alpha-aluminium oxide in R3̄c, Al-site C neighboring a native O interstitial, net charge +1 e by DFT (r2SCAN) => Bader charge of Al (one atom 2.7 Å from the defect's centre) 2.51 e, Bader charge of Al (one atom 2.9 Å from the defect's centre) 2.50 e, Bader charge of Al (mean over 2 atoms 3.0 Å from the defect's centre) 2.51 e, Bader charge of Al (one atom 3.3 Å from the defect's centre) 2.51 e, Bader charge of O (one atom 3.3 Å from the defect's centre) -1.66 e, Bader charge of O (one atom 3.4 Å from the defect's centre) -1.67 e
aluminum nitride, N-site O, net charge -1 e by DFT (r2SCAN) => Bader charge of Al (one atom 1.7 Å from the defect's centre) 2.41 e, Bader charge of Al (mean over 2 atoms 1.8 Å from the defect's centre) 2.37 e, Bader charge of N (mean over 3 atoms 2.6 Å from the defect's centre) -2.39 e, Bader charge of N (one atom 2.7 Å from the defect's centre) -2.40 e, Bader charge of Al (one atom 2.8 Å from the defect's centre, the lower in value of 2 sorts there) 1.25 e, Bader charge of Al (mean over 2 atoms 2.8 Å from the defect's centre, the higher in value of 2 sorts there) 2.40 e